Calculated properties

We ran HSE06+D3(BJ) on hafnium zirconium vanadium selenide (Hf$_2$ZrVSe$_8$) in P2/m and found that its maximum local spin moment is 1.799 Bohr magnetons.
When a cesium dopant on a potassium site ($\mathrm{Cs_{K}}$) in scheelite-type KRuO$_4$ (substitution level 1/4) is calculated with r²SCAN, the lattice constant a is 5.759 angstrom, the lattice constant c is 12.94 angstrom, the mean dopant-site bond length (CN = 8) is 2.997 angstrom and the relative change in volume per atom is 6.804 %.
We ran PBEsol on NaSbSe$_2$ in C2/m and found that its m$_e$* is 0.16 mₑ.
When Ge substituting for Ga in SrGa2B2O7 in R32 (12.5% Ge) is calculated with HSE06, the theoretical widest band gap in the vicinity of the Fermi level is 3.871 eV, the theoretical HOMO-LUMO gap is 1.159 eV, the total spin moment per cell is 1 Bohr magnetons and the maximum local spin moment is 0.284 Bohr magnetons.
We ran HISS on a cobalt dopant on a lithium site ($\mathrm{Co_{Li}}$) in ilmenite-type LiNbO$_3$ in R-3 (12.5% Co doping) and found that its theoretical HOMO-LUMO gap is 2.001 eV, its total spin moment per cell is 2 Bohr magnetons and its maximum local spin moment is 2.705 Bohr magnetons.
We ran vdW-DF on a (001)-oriented surface of barium indium oxide (Ba$_4$InO) in I4$_1$/a (slab thickness = 13.5 Å) and found that its work function is 0.41 eV.
When the (1 0 0) surface of Co2PrSi2 in #139 (3.9 Å thick film) is calculated with MS-PBEl, the magnetization M is 0.02 Bohr magnetons per atom.
When a (11-20)-oriented surface of CuInSn intermetallic in R-3m (slab thickness = 6.7 Å) is calculated with vdW-DF-cx (remark: doubtful: it includes the strain energy of another functional's geometry), the E$_{surf}$ is 0.88 J m⁻².
We ran SOGGA on YRhZnCd$_3$ intermetallic in R3m and found that its volume is 18.4 Å³/atom.
We ran HSE06 on a (100)-oriented surface of scandium cobalt silicide (Sc$_2$CoSi$_2$) in P4/mbm (slab thickness = 12.2 Å) (remark: doubtful: it includes the strain energy of another functional's geometry) and found that its E$_{surf}$ is 1.93 J m⁻².
We ran PBEsol on a selenium dopant on a chlorine site ($\mathrm{Se_{Cl}}$) in cesium sodium iridium chloride (Cs$_2$NaIrCl$_6$) in P-3m1 (substitution level 1/18) and found that its total spin moment per cell is 1 Bohr magnetons and its maximum local spin moment is 0.343 Bohr magnetons.
When a cadmium dopant on a copper site ($\mathrm{Cd_{Cu}}$) (site 1 of 3) in Ag$_5$Cu$_3$ intermetallic in P4mm (substitution level 1/12) is calculated with r²SCAN, the lattice constant a is 2.891 angstrom, the lattice constant c is 14.73 angstrom, the mean dopant-site bond length (CN = 13) is 2.805 angstrom and the relative change in volume per atom is 1.835 %.